Computed values

HISS run on NiAuIn4 in P4/mmm, #123, neutral interstitial hydrogen, 24-site supercell finished: density of states within about 0.4 eV of the Fermi level = 0.282 states/eV per atom
BLYP run on FeCoPd2P2 in P-4m2, #115 finished: density of states within about 0.4 eV of the Fermi level = 0.588 states/eV per atom
r²SCAN run on ScZnVO4 in Imma (remark: doubtful: the cell's symmetry or starting geometry may have kept it from a lower structure) finished: density of states within about 0.4 eV of the Fermi level = 0.251 states/eV per atom
GGA-PBEsol run on wolframite-type ferrous molybdate in P2/c, #13 finished: density of states within about 0.4 eV of the Fermi level = 0.502 states/eV per atom, spin polarisation near the Fermi level = -96.38 %, shear modulus (Hill average) = 59.74 GPa, Young's modulus (Hill average) = 160.9 GPa, largest spin moment on one atom = 3.442 μB, Poisson's ratio (Hill average) = 0.346
TASK run on MnFe4Ni15 in P4/mmm, #123 finished: density of states within about 0.4 eV of the Fermi level = 0.550 states/eV per atom, spin polarisation near the Fermi level = -50.03 %, largest spin moment on one atom = 3.833 μB
HSE run on Ga3Al2P3Sb2 in R3m, #160, substitutional sulfur on the antimony site (next to 4 Ga), substituted fraction x = 1/8 finished: density of states within about 0.4 eV of the Fermi level = 0.143 states/eV per atom
r2SCAN+SOC run on Y4AgSeS2 in P2/m, Te substituting for S (site 2 of 2), 1 in 8 finished: density of states within about 0.4 eV of the Fermi level = 0.508 states/eV per atom
optB88-vdW run on Pd12In3Sn in P4/mmm, #123, neutral indium vacancy (site 1 of 2), 32-site supercell finished: density of states within about 0.4 eV of the Fermi level = 0.792 states/eV per atom
HSE run on Pt3Bi2Se2 in I213 finished: density of states within about 0.4 eV of the Fermi level = 0.197 states/eV per atom
TM run on Ti6PdAu in Pm-3, #200 finished: density of states within about 0.4 eV of the Fermi level = 1.227 states/eV per atom
r²SCAN run on Mg2ZnGa9 in P4/mmm, Al substituting for Ga (site 3 of 4), 1 in 18 finished: density of states within about 0.4 eV of the Fermi level = 0.318 states/eV per atom
GGA-PBEsol run on hcp aluminium in P63/mmc, #194, substitutional niobium, dopant: Nb, 5.56% (remark: doubtful: the k-mesh, or the interpolation on it, may be too coarse) finished: density of states within about 0.4 eV of the Fermi level = 0.432 states/eV per atom
r²SCAN run on Sc2Pd2Sn in R-3m, #166, neutral scandium on the palladium site, 35-site supercell finished: density of states within about 0.4 eV of the Fermi level = 0.461 states/eV per atom
BEEF-vdW run on NiAs-type SnCu in P63/mmc, Pd substituting for Sn, 1 in 16 finished: density of states within about 0.4 eV of the Fermi level = 0.384 states/eV per atom
HSE run on ordered Zr0.5Ti1.5Ge in I4mm, #107, neutral interstitial nitrogen, 30-site supercell finished: density of states within about 0.4 eV of the Fermi level = 0.668 states/eV per atom
rev-vdW-DF2 run on HfTi3C2N2 in Pmmm, #47, neutral titanium vacancy (next to 2 C and 4 N), 32-site supercell finished: density of states within about 0.4 eV of the Fermi level = 0.251 states/eV per atom